Calculated properties

Crystal  Method  Remark  lg(k_rev/s⁻¹) at 300 °C, site-normalised, unit coverages
the reaction SiBrI2* → SiBrI* + I* on Si-terminated C49-TiSi2(021) (axes a < c < b)  harmonic transition-state theory on RPBE//rev-vdW-DF2  the surface itself rearranges; further bonds break past the saddle  4.5